At the PET-OMAD-S (machine-learned potential) level, Sn₃SeTe₂ (space group P3̄m1, trigonal) ([0001] axis strained uniaxially by -0.5%) (remark: without LO-TO splitting) shows a maximum zone-center phonon frequency (no LO-TO splitting) of 136 1/cm.

At the PET-OMat-S (machine-learned potential) level, Fe₂PdCo₂ (space group C2/m, monoclinic) (remark: without LO-TO splitting) shows a maximum zone-center phonon frequency (no LO-TO splitting) of 272 1/cm.

At the MACE-MPA-0 (machine-learned potential) level, In2Sc3N5 (space group R3m) (remark: without LO-TO splitting) shows a maximum zone-center phonon frequency (no LO-TO splitting) of 611 1/cm.

At the DFT-HSE06 level, AlZn₂Zr₅ (space group I4/mmm, tetragonal) (remark: without LO-TO splitting) shows a maximum zone-center phonon frequency (no LO-TO splitting) of 251 1/cm.

At the rVV10 level, Mo₂HfS₈ (space group P3̄m1, trigonal) (remark: without LO-TO splitting) shows a maximum zone-center phonon frequency (no LO-TO splitting) of 513 1/cm.

At the rVV10 level, SiClF3 (space group Cmc21) (at 4 GPa) (remark: without LO-TO splitting) shows a maximum zone-center phonon frequency (no LO-TO splitting) of 935 1/cm.

At the DFT-PBEsol level, Au₂TeS (space group Cmc2₁, orthorhombic) (remark: without LO-TO splitting) shows a maximum zone-center phonon frequency (no LO-TO splitting) of 272 1/cm.

According to PET-OMat-S (machine-learned potential), RhHf (space group P4/mmm, tetragonal) (remark: without LO-TO splitting) has a maximum zone-center phonon frequency (no LO-TO splitting) of 142 1/cm.

At the PET-MAD-S 1.6+D3(BJ) (machine-learned potential) level, BeMg3S2Se2 (space group R3m) (remark: without LO-TO splitting) shows a maximum zone-center phonon frequency (no LO-TO splitting) of 602 1/cm.

According to SevenNet-l3i5 (machine-learned potential), Al₂GaIn₃P₆ (space group C222, orthorhombic) (remark: without LO-TO splitting) has a maximum zone-center phonon frequency (no LO-TO splitting) of 395 1/cm.

According to DFT-PBEsol, L-Ta₃LiO₈ (remark: without LO-TO splitting) has a maximum zone-center phonon frequency (no LO-TO splitting) of 910 1/cm.

At the DFT-PBEsol level, Ta5WMo4 (space group P4/mmm) (remark: without LO-TO splitting) shows a maximum zone-center phonon frequency (no LO-TO splitting) of 242 1/cm.